Computed values

We ran rev-vdW-DF2 on solid Mg(C7H17N)(C5H5)2 (C7H17N has SMILES CC(C)C(N)C(C)C) (molecular crystal, space group C2/c, 4 formula units per primitive cell) and found that its average Mg-C bond distance is 2.435 Å, its average Mg-N bond distance is 2.125 Å, its smallest intermolecular C–H separation is 2.29 Å, its shortest intermolecular H···H distance is 2.16 Å, its smallest intermolecular N–C separation is 3.26 Å and its smallest intermolecular Mg–C separation is 3.83 Å.